BiSn2Ni3Cu in Cm, +2% uniaxial strain along [001] / GGA-PBEsol / electronic DOS in a window of about ±0.2 eV centered on the Fermi energy 0.528 states/eV per atom / total energy per atom referenced to zero strain 1.392 meV atom⁻¹ / stress along the uniaxial loading direction (positive for tension) 1.154 GPa
SnTiS4, 2D form, -1.5% uniaxial strain along a shortest lattice vector / GGA-PBEsol / electronic DOS in a window of about ±0.2 eV centered on the Fermi energy 0.150 states/eV per atom
Fe4N in R-3m / LDA / electronic DOS in a window of about ±0.2 eV centered on the Fermi energy 1.361 states/eV per atom / spin polarisation of the electronic states near the Fermi level 16.25 % / maximum spin magnetic moment on a single atom 2.161 Bohr magnetons; vs measured: Fe4N (E2_1 cubic, Pm-3m): ordered moment = 2.98 μB (for Fe, 1a site)
YVO2Se2 in P-4m2 / LDA (VWN) / electronic DOS in a window of about ±0.2 eV centered on the Fermi energy 0.933 states/eV per atom
ordered Ta0.5Nb0.5Ru in P4/mmm / AM05 / electronic DOS in a window of about ±0.2 eV centered on the Fermi energy 0.867 states/eV per atom
Ru3Mo in P-6m2, -1.5% uniaxial strain along [11-20] / rev-vdW-DF2 / electronic DOS in a window of about ±0.2 eV centered on the Fermi energy 0.957 states/eV per atom / average Fermi velocity 4.781 10⁵ m/s
Ta2CN in P3m1 / optB86b-vdW / electronic DOS in a window of about ±0.2 eV centered on the Fermi energy 0.572 states/eV per atom / average Fermi velocity 3.452 10⁵ m/s
TiSSe, 2D form / GGA-PBE / electronic DOS in a window of about ±0.2 eV centered on the Fermi energy 0.229 states/eV per atom / average in-plane Young's modulus Y_2D 62.35 N/m
B2 NiSi in Pm-3m / GGA-PBEsol / electronic DOS in a window of about ±0.2 eV centered on the Fermi energy 0.314 states/eV per atom / average Fermi velocity 6.836 10⁵ m/s
MoScC2 in P63/mmc, on the lattice of ScCrC2 / BLYP / electronic DOS in a window of about ±0.2 eV centered on the Fermi energy 0.453 states/eV per atom
tetragonal RuSrO3 in I4/mcm, -1.6% biaxial strain in the (100) plane / GGA-PBEsol / electronic DOS in a window of about ±0.2 eV centered on the Fermi energy 0.559 states/eV per atom / spin polarisation of the electronic states near the Fermi level -20.02 % / maximum spin magnetic moment on a single atom 1.139 Bohr magnetons; vs measured: unstrained RuSrO3 (perovskite, Pnma): ordered moment = 1.4 μB (for Ru, neutron diffraction)
δ′-NbN in P63/mmc / r²SCAN / electronic DOS in a window of about ±0.2 eV centered on the Fermi energy 0.298 states/eV per atom / average Fermi velocity 4.348 10⁵ m/s / energy relative to the rock-salt phase -20.09 meV atom⁻¹